First-principles data

crystal; symmetry; method; color coordinate L*; a*; b*; C* (CIELAB color)
YPdSb; P63mc; r²SCAN; 74; -1; -3; 3
La3Ir4Zn4; Immm, orthorhombic; r²SCAN; 82; 0.00; 0.00; 0.00
SrIrCuGa; R3m, rhombohedral; r²SCAN; 78; 1; 4; 4
Ca3Ga4Al4; Immm, orthorhombic; r²SCAN; 84; 1; -1; 2
Mg3PtIn; C2/m, monoclinic; r²SCAN; 84; 0.00; -2; 2
TiZn; Pmma, orthorhombic; r²SCAN; 80; -2; 2; 3
CeMgNi4; F-43m, cubic; r²SCAN; 82; -3; 8; 9
FeCu4ZnAl2; P4/mmm, tetragonal; r²SCAN; 75; 3; -5; 6
TiTaMoRh; F-43m; r²SCAN; 84; -6; -1; 6
Ca2Mg5Ag4; Fmmm, orthorhombic; r²SCAN; 89; 0.00; 4; 4
MoFe2B4; Immm, orthorhombic; r²SCAN; 78; 0.00; 2; 2
Nb2PdS5; C2/m, monoclinic; r²SCAN; 64; -1; -3; 3
SrMg2; Imma; r²SCAN; 90; 1; 5; 5
Mg5Pd; P4/mmm; r²SCAN; 94; 0.00; 1; 1
Ag3Zn; Pmmn, orthorhombic; r²SCAN; 97; -3; 8; 8
Au4In3Sb3; P3m1, trigonal; r²SCAN; 87; 1; 1; 2
Hf4GaC2Bi; P-6m2, hexagonal; r²SCAN; 77; 0.00; 6; 6
ScHfMn4; F-43m; r²SCAN; 78; 4; 2; 4
La3Mg3Pd2Au; P-62m, hexagonal; r²SCAN; 81; 1; 12; 12
Ba2RhPt3As4; P-4m2, tetragonal; r²SCAN; 71; 4; 9; 10
AgCo5S8; F-43m, cubic; r²SCAN; 70; 0.00; 1; 1
Zr2Rh3In; P-3m1, trigonal; r²SCAN; 71; 0.00; -5; 5
CsCo2As2; I4/mmm, tetragonal; r²SCAN; 69; 8; 3; 9
Ba2PdGa7; P-4m2, tetragonal; r²SCAN; 82; 0.00; 2; 2